compound; space group; case; theory; volume [Å³/atom]
IrMn3; Pm-3m; -; PET-OMat-S (machine-learned potential); 12.6
MoKCs2BrF5; I4mm; -; GGA-PBEsol; 23.3
WPbO3; Pm-3m; -; r²SCAN; 12.8
AgCu5; P4/mmm; at 10 GPa; HSE06; 12.1